Boltzmann equation in r2SCAN predicts that Na2LiTaNb2O6 (P3m1) (temperature: 300) has a directionally averaged lattice thermal conductivity κL at 300 K from the r2SCAN phonon BTE of 22.60 W m⁻¹ K⁻¹, a lattice thermal conductivity along the least conductive direction at 300 K (r2SCAN) of 3.04 W m⁻¹ K⁻¹, a r2SCAN anisotropy ratio (max/min) of the lattice thermal conductivity κL at 300 K of 10.7, a mean fractional phonon linewidth ⟨Γ/ω⟩ at T = 300 K from r²SCAN of 1.3 % and a proportion of κL due to wave-like phonon tunnelling at 300 K (Boltzmann equation, r2SCAN) of 1.16 %. Boltzmann equation in r2SCAN+rVV10 gives CuCdAuSiTe4 (I-4, tetragonal) (temperature: 300) a directionally averaged lattice thermal conductivity κL at 300 K from the r2SCAN phonon BTE of 0.48 W m⁻¹ K⁻¹, a lowest directional κL at 300 K (r2SCAN, phonon BTE) of 0.36 W m⁻¹ K⁻¹, a ratio of maximum to minimum directional lattice thermal conductivity at 300 K from the Boltzmann transport equation with the r2SCAN functional of 1.49, an average frequency-normalised phonon linewidth at 300 K (Boltzmann transport, r2SCAN) of 6.07 % and a proportion of κL due to wave-like phonon tunnelling at 300 K (Boltzmann equation, r2SCAN) of 21.18 %. Boltzmann equation in r2SCAN gives BeSiN2 (P-4m2, tetragonal) (temperature: 300, grain: 2) a directionally averaged lattice thermal conductivity κL at 300 K from the r2SCAN phonon BTE of 271.51 W m⁻¹ K⁻¹, a lowest directional κL at 300 K (r2SCAN, phonon BTE) of 173.10 W m⁻¹ K⁻¹, a ratio of maximum to minimum directional lattice thermal conductivity at 300 K from the Boltzmann transport equation with the r2SCAN functional of 1.85, an average frequency-normalised phonon linewidth at 300 K (Boltzmann transport, r2SCAN) of 0.13 %, a proportion of κL due to wave-like phonon tunnelling at 300 K (Boltzmann equation, r2SCAN) of 0.03 % and an average lattice thermal conductivity at 300 K for a grain size of 2 nm (BTE, r2SCAN) of 5.54 W m⁻¹ K⁻¹. Boltzmann equation in r2SCAN gives BeSnP2 (P-4m2) (temperature: 300, grain: 20) a directionally averaged lattice thermal conductivity κL at 300 K from the r2SCAN phonon BTE of 44.10 W m⁻¹ K⁻¹, a lowest directional κL at 300 K (r2SCAN, phonon BTE) of 29.79 W m⁻¹ K⁻¹, a ratio of maximum to minimum directional lattice thermal conductivity at 300 K from the Boltzmann transport equation with the r2SCAN functional of 1.72, an average frequency-normalised phonon linewidth at 300 K (Boltzmann transport, r2SCAN) of 0.41 %, a proportion of κL due to wave-like phonon tunnelling at 300 K (Boltzmann equation, r2SCAN) of 0.07 % and a mean phonon thermal conductivity κph at 300 K and 20 nm grain size calculated with the r2SCAN functional of 7.68 W m⁻¹ K⁻¹. Boltzmann equation in r2SCAN gives HfSnO4 (Cmmm, orthorhombic) (temperature: 300, grain: 20) a directionally averaged lattice thermal conductivity κL at 300 K from the r2SCAN phonon BTE of 32.91 W m⁻¹ K⁻¹, a lowest directional κL at 300 K (r2SCAN, phonon BTE) of 25.31 W m⁻¹ K⁻¹, a ratio of maximum to minimum directional lattice thermal conductivity at 300 K from the Boltzmann transport equation with the r2SCAN functional of 1.84, an average frequency-normalised phonon linewidth at 300 K (Boltzmann transport, r2SCAN) of 1.04 %, a proportion of κL due to wave-like phonon tunnelling at 300 K (Boltzmann equation, r2SCAN) of 0.95 % and a mean phonon thermal conductivity κph at 300 K and 20 nm grain size calculated with the r2SCAN functional of 9.6 W m⁻¹ K⁻¹. Boltzmann equation in r2SCAN predicts that spinel ZnGa2O4 (Fd-3m, cubic) (temperature: 300) has a directionally averaged lattice thermal conductivity κL at 300 K from the r2SCAN phonon BTE of 23.68 W m⁻¹ K⁻¹, a lattice thermal conductivity along the least conductive direction at 300 K (r2SCAN) of 23.7 W m⁻¹ K⁻¹, a ratio of maximum to minimum directional lattice thermal conductivity at 300 K from the Boltzmann transport equation with the r2SCAN functional of 1.00, an average frequency-normalised phonon linewidth at 300 K (Boltzmann transport, r2SCAN) of 1.54 % and a proportion of κL due to wave-like phonon tunnelling at 300 K (Boltzmann equation, r2SCAN) of 3.32 %. When it is measured, the thermal conductivity is 22.1 W/(m K) (spinel, single crystal, 298 K). Boltzmann equation in r2SCAN+rVV10 predicts that Ga7Te10 (R32, rhombohedral) (temperature: 300) has a directionally averaged lattice thermal conductivity κL at 300 K from the r2SCAN phonon BTE of 1.23 W m⁻¹ K⁻¹, a lowest directional κL at 300 K (r2SCAN, phonon BTE) of 1.06 W m⁻¹ K⁻¹, a ratio of maximum to minimum directional lattice thermal conductivity at 300 K from the Boltzmann transport equation with the r2SCAN functional of 1.49, a mean relative phonon linewidth at 300 K (dispersion-corrected r2SCAN) of 1.1 % and a relative coherence contribution to the lattice thermal conductivity at 300 K (dispersion-corrected r2SCAN) of 8.00 %. Boltzmann equation in r2SCAN+rVV10 predicts that MgCd3Te8 (R-3, rhombohedral) (temperature: 300) has a directionally averaged lattice thermal conductivity κL at 300 K from the r2SCAN phonon BTE of 0.88 W m⁻¹ K⁻¹, a lowest directional κL at 300 K (r2SCAN, phonon BTE) of 0.83 W m⁻¹ K⁻¹, a ratio of maximum to minimum directional lattice thermal conductivity at 300 K from the Boltzmann transport equation with the r2SCAN functional of 1.09, an average frequency-normalised phonon linewidth at 300 K (Boltzmann transport, r2SCAN) of 4.88 % and a proportion of κL due to wave-like phonon tunnelling at 300 K (Boltzmann equation, r2SCAN) of 17.87 %.